First-principles data

1. Rb₂GaAlO₄ (space group #82): DFT-PBEsol average volume per atom 15.8 A^3/atom
2. Sn4SSe2Te (space group Cmmm): DFT-PBEsol mass density 6.156 g/cm^3, mean nearest-neighbour distance 2.936 Å, unit-cell parameter a 8.438 Å, lattice parameter b 11.97 Å, unit-cell edge length c 4.234 Å, avg. NN distance at the Sn site (6 neighbors) 2.992 Å
3. La₃SeS₂ (space group #164): optB88-vdW E_form -2.28 eV per atom
4. IrIn₂ (space group #225): vdW-DF-C09 N(E) within ~0.2 eV of E_F 0.494 states/eV per atom, Fermi velocity averaged over the Fermi surface 8.277 10⁵ m/s
5. GaN (gallium mononitride) (space group #136), under an applied pressure of 12 GPa: DFT (r2SCAN) computed E_g (direct) 2.658 eV; vs experiment: GaN (P63mc) at ambient pressure: band gap = 3.45 eV (298 K, direct)
6. YInSTe (space group R3m): DFT-PBEsol total (electronic + ionic) dielectric constant 24.8
7. CaZr2SeO8 (space group Cmmm): HISS computed VBM–CBM gap 4.03 eV
8. CaZn₄O₅ (space group #12): hybrid DFT (HSE06) mass density 6.018 g/cm^3, mean nearest-neighbour distance 2.099 Å, unit-cell parameter a 10.22 Å, lattice parameter b 3.098 Å, unit-cell edge length c 7.604 Å, angle between the a and c axes of the conventional cell 119.0 °
9. BaLuCu₂Ge₂ (space group #164): DFT (LDA) N(E) within ~0.2 eV of E_F 0.411 states/eV per atom
10. Y6Al2O (space group Fm-3m): DFT-PBEsol (remark: without LO-TO splitting) ω_max(Γ) 386 cm^-1
11. ScBiS3 (space group R3c), +0.8% uniaxial strain along [1-100]: DFT (r2SCAN) lowest zone-center optical phonon frequency (negative if imaginary) 48.37 cm^-1
12. Cu₂CdSnS₂Te₂ (space group #5): DFT (r2SCAN) mass density 5.538 g/cm^3, mean nearest-neighbour distance 2.432 Å, unit-cell parameter a 12.96 Å, lattice parameter b 5.898 Å, unit-cell edge length c 5.920 Å, angle between the a and c axes of the conventional cell 116.1 °